Computed values

Compound & Symmetry & Method & Result \\
\hline
TiRhSi & P63/mmc, hexagonal & PBEsol+SOC & ΔH_f -0.92 eV per atom \\
KRhS2 & P-3m1, trigonal & r²SCAN & computed E_g^dir 1.519 eV \\